First-principles data

crystal & space group & method & lowest zone-center optical phonon frequency (negative if imaginary) [cm⁻¹] \\
\hline
orthorhombic Pt$_2$Zr & Immm & PBEsol & 86.92 \\